Mg on Hf's site next to Ta on Hf's site in HfZrO4 [Pc] (polar orthorhombic phase, Hf and Zr in alternate (001) planes, charge 0, spin 1/2, about C1 symmetry, nucleus: O with 2 Hf at 2.02 to 2.21 Å and 1 Zr at 2.17 Å, 2.62 Å from the atom with the most spin) was studied in r2SCAN on HSE06 geometries (remark: in a test radical the isotropic part was over 25% off the all-electron value), where its ¹⁷O Fermi contact term equals -15.8 MHz and its ¹⁷O anisotropic hfi parameter (A∥ − a)/2 equals -14.1 MHz.

The Zn-H pair (Zn<sub>Al</sub>–H<sub>i</sub>) in sapphire (aluminium oxide) (charge -1, spin 1/2, about C3 symmetry, nucleus: O with 4 Al at 1.82 to 2.03 Å, 4.27 Å from the atom with the most spin, mean of 3 alike) was studied in hybrid DFT (HSE06) (remark: this charge is never the stable one), where its ¹⁷O Fermi contact term equals -2.07 MHz, its ¹⁷O anisotropic hfi parameter (A∥ − a)/2 equals -0.45 MHz, its ¹⁷O quadrupolar coupling constant C<sub>Q</sub> equals 2.21 MHz, its quadrupole asymmetry parameter equals 0.84, its local spin population from Voronoi analysis equals 0.002 electrons and its p contribution to the site's PAW-sphere spin magnetisation equals 0.002 electrons.

Within r2SCAN on HSE06 geometries, Fe on Ga's site next to Zr on Ga's site in beta-Ga2O3 [C2/m] (charge +1, spin 5/2, on the Ga site with 6 O at a mean 2.00 Å and the Ga site with 6 O at a mean 2.00 Å, about C1 symmetry, nucleus: O with 1 Ga at 1.85 Å, 1 Fe at 2.01 Å and 1 Zr at 2.01 Å, 2.01 Å from the atom with the most spin) (remark: in a test radical the isotropic part was over 25% off the all-electron value) is found to have a ¹⁷O Fermi contact term of -13.8 MHz and a ¹⁷O anisotropic hfi parameter (A∥ − a)/2 of -2.14 MHz.

Within r2SCAN on HSE06 geometries, Ga on the Zr site (Ga<sub>Zr</sub>) in baddeleyite (zirconium oxide) (charge +1, spin 1, about C1 symmetry, nucleus: O with 2 Zr at 2.06 to 2.11 Å and 1 O at 2.32 Å, 3.04 Å from the atom with the most spin) (remark: a lower, rearranged state exists; in a test radical the isotropic part was over 25% off the all-electron value) is found to have a ¹⁷O Fermi contact term of -40.4 MHz and a ¹⁷O anisotropic hfi parameter (A∥ − a)/2 of -49.5 MHz.

Within DD-PBE0 on HSE06 geometries, the Ca-N pair (Ca<sub>Hf</sub>–N<sub>O</sub>) in monoclinic hafnium dioxide (charge +1, spin 1, on the O site with 3 Hf at a mean 2.08 Å, about C1 symmetry, nucleus: O with 3 Hf at 2.07 to 2.12 Å, 2.55 Å from the atom with the most spin) is found to have a ¹⁷O Fermi contact term of -8.75 MHz, a ¹⁷O anisotropic hfi parameter (A∥ − a)/2 of -5.26 MHz, a ¹⁷O quadrupolar coupling constant C<sub>Q</sub> of -1.02 MHz and a local spin population from Voronoi analysis of 0.059 electrons.

Within DD-PBE0 on HSE06 geometries, N on O's site next to Na on Mg's site in MgO [Fm-3m] (charge 0, spin 1, about C2v symmetry, nucleus: O with 6 Mg at 2.09 to 2.15 Å, 2.92 Å from the atom with the most spin, mean of 2 alike) is found to have a ¹⁷O Fermi contact term of -4.76 MHz, a ¹⁷O anisotropic hfi parameter (A∥ − a)/2 of -4.33 MHz, a ¹⁷O quadrupolar coupling constant C<sub>Q</sub> of -1.00 MHz and a local spin population from Voronoi analysis of 0.046 electrons.